DFT results

Formula, Symmetry, Case, Theory, Remark, Result
O vacancy near the amorphous SiO2/amorphous InGaZnO4 interface (model 2), -, "1.8 Å into the amorphous SiO2 from interface 2, total charge +1, reaction: H in the O vacancy → the vacancy + H on a nearby anion", r2SCAN + transition-state theory with a kT/h prefactor, one path at one site in one model; not checked against measurements, "log10 of the forward rate constant (s⁻¹) from the ZPE-corrected barrier at 125 °C -14.5; log10 of the forward rate constant (s⁻¹) from the ZPE-corrected barrier at 400 °C -3.1; log10 k_−1 (k_−1 in s⁻¹, reverse step, ZPE-corrected) at 125 °C 10.8; log10 k_−1 (k_−1 in s⁻¹, reverse step, ZPE-corrected) at 400 °C 11.9"
Co, Fm-3m, "free-standing 0.48 nm diameter [100] nanowire, 6 atoms per repeat, 300 K, current along the wire", r2SCAN on rescaled PBEsol geometries, not checked against measurements, ballistic conductance G_b with E_F shifted by -0.2 eV 3.02 G₀; ballistic conductance G_b with E_F shifted by -0.1 eV 3.20 G₀; ballistic conductance G_b with E_F shifted by +0.1 eV 3.55 G₀; ballistic conductance G_b with E_F shifted by +0.2 eV 3.59 G₀
5-layer stack of MoS2 in AbA CaC BcB CaC AbA stacking, -, "stacking order: bottom → top, anions: uppercase", r2SCAN+rVV10, not checked against measurements, interlayer binding energy per interface 22.13 meV Å⁻²
reaction CH2NH* → CH2* + NH* on Si/Ti-terminated C54-TiSi2(131) (axes a < b < c), -, -, rev-vdW-DF2, -, "length of the breaking C-N bond in the transition state 2.11 Å; transition-state imaginary-mode wavenumber with immobile slab atoms, sign dropped 312 cm^-1; total net Bader charge of the adsorbed species in the TS geometry -1.47 e; change in forward activation energy on including zero-point energy -0.15 eV"